Simulation summary

At the r²SCAN+rVV10 level, the (11-20) face of beryllium telluride [P63mc] shows a specific surface energy of 0.57 J/m2. According to HSE06+D3, ThSeS [F-43m] has an E_f of -2.11 eV atom⁻¹.